Simulation summary

DFT-PBE predicts that B3 zinc(II) oxide has an E_form of -1.41 eV per atom. As measured, ZnO (zincite, P63mc) has a formation enthalpy of -348.28 kJ/mol (298 K).